Computed values

Compound	Case	Method	Remark	Energetically favored charge state with the Fermi level at the top of the valence band of amorphous InGa3Zn2O8 [e]
an O vacancy with added N near the interface of amorphous HfO2 on amorphous InGa3Zn2O8	0.7 Å into the amorphous InGa3Zn2O8 from interface 1	TASK	one site in one model; shallow levels aren't counted; includes a wider rearrangement of the stack; a more oxidized form may be more stable	5